Formula & Space group & Case & Functional & Remark & Result \\
\hline
monoclinic ordered PbS₀.₂₅Se₀.₇₅ & No. 12 & - & r2SCAN & - & volume 28.7 A^3/atom \\
monoclinic CoMnS₃ & No. 11 & - & r2SCAN & - & net magnetization 0.80 μB/atom \\
NbPt3 & P21/m & Ag substituting for Nb (site 2 of 2), 1 in 8 & PBEsol & - & energy of substitution 2.84 eV \\
monoclinic In₄Ga₂As₃Sb₃ & No. 6 & neutral Ga_As center (site 2 of 3), supercell size: 24 atoms & OFR2 & - & density of states within about 0.4 eV of the Fermi energy 0.196 states/eV per atom \\
FrGaP & Immm & - & HISS & - & density of states within about 0.4 eV of the Fermi energy 0.069 states/eV per atom \\
tetragonal Ca₂Pt₇GaSi₃ & No. 119 & Bi_Si center (5-fold site), sublattice concentration 1/6 & MS-B86bl & - & density of states within about 0.4 eV of the Fermi energy 0.321 states/eV per atom \\
CoCl3 & - & neutral Cl-on-Co antisite in a sheet, 32-atom cell & HSE06 & - & ionization potential (IP) 7.81 eV \\
tetragonal LaCu₆Si₂ & No. 123 & neutral V_Cu center (8-fold site), supercell size: 36 atoms & PBEsol & - & density of states within about 0.4 eV of the Fermi energy 0.361 states/eV per atom \\
orthorhombic InGa₄As₄Sb & No. 44 & - & HSE06 & - & cell parameter a 4.143 Å; b 4.144 Å; lattice parameter c 29.32 Å; D_calc 5.378 g cm⁻³; ⟨dNN⟩ 2.513 Å; minimum nearest-neighbour distance 2.484 Å \\
orthorhombic CoNi₂Cu₃Al₆ & No. 65 & Cd_Al center (8-fold site), 8.33% Cd substitution & HSEsol & - & density of states within about 0.4 eV of the Fermi energy 0.213 states/eV per atom; DOS spin polarization near EF -8.87 %; total spin magnetic moment of the cell 2.417 Bohr magnetons; maximum site-projected spin moment 1.325 Bohr magnetons \\
tetragonal Sr₂TaO₄ (100) surface & No. 139 & 10.0 Å thick film & r2SCAN+D3(BJ)-ATM & - & density of states within about 0.2 eV of the Fermi energy 0.343 states/eV per atom \\
Ti3Sn & Pm-3m & Zn substituting for Sn, 1 in 8 & LDA & - & density of states within about 0.4 eV of the Fermi energy 1.499 states/eV per atom \\
tetragonal Sc₂Mn₂CSi₂ & No. 139 & neutral V_C center, pure-element reservoirs, 35-atom supercell & r2SCAN & doubtful & E_f -0.58 eV \\
monoclinic Ge₇SbSi₁₆ & No. 6 & dopant pair: middle & HSE06 & - & computed widest gap in the density of states around EF 0.594 eV; computed energy of the lowest unoccupied state relative to the highest occupied state 0.000 eV \\
rhombohedral Ti₈C₄N₃O & No. 166 & B_C center (site 1 of 2), sublattice concentration 1/8 & HSE06 & - & density of states within about 0.4 eV of the Fermi energy 0.254 states/eV per atom \\
orthorhombic Al₄ZrTiO₁₀ & No. 38 & neutral V_O center (next to 2 Al and 2 Zr), pure-element reservoirs, 48-atom supercell & MACE-MPA-0 (machine-learned potential) & - & E_f 5.56 eV \\